## AlNaSi (P4/nmm, No. 129)
r²SCAN results
length of lattice vector a: 4.108 Å
unit-cell parameter c: 7.305 Å
experiment: a = 4.122, c = 7.363 Å (anti-PbFCl type, single crystal, single-crystal XRD)